DFT results

Ni2Si (Fm-3m), (111) surface, 15.2 Å film
functional: vdW-DF3-opt1
remark: doubtful: it includes the strain energy of another functional's geometry
E_surf: 1.68 J/m²

Sc3Hf (No. 59)
functional: MACE-MPA-0 (machine-learned potential)
elastic Debye temperature θ_D: 328.2 K

Sc4CS3 (No. 139), (100) slab, 12.6 Å thick film
functional: SevenNet-l3i5 (machine-learned potential)
E_surf: 0.52 J/m²

Au2SnSb2 (No. 166), neutral Au vacancy, pure-element reservoirs, 35-atom supercell
functional: PBEsol
formation energy: 0.74 eV

RhIn2, (10-10) film, about 13 Å thick, with Al for the outermost In
functional: r²SCAN
average DOS within approximately ±0.2 eV of the Fermi level: 0.392 states/eV per atom

Ti2PtCuAl2 (No. 187)
functional: PET-OMAD-S (machine-learned potential)
min. optical phonon freq. at Γ (imag. as negative): 74.34 cm⁻¹

RuIr3 (No. 123), Au substitutional on Ir (next to 8 Ir and 4 Ru), 1 out of 24
functional: optB86b-vdW
remark: doubtful: it includes the strain energy of another functional's geometry
substitution energy E_sub: 1.30 eV

Ru5AuGa6 (No. 71), neutral antisite Au on the Ru sublattice (site 2 of 3), 24-atom supercell
functional: HISS
average DOS within approximately ±0.4 eV of the Fermi level: 0.160 states/eV per atom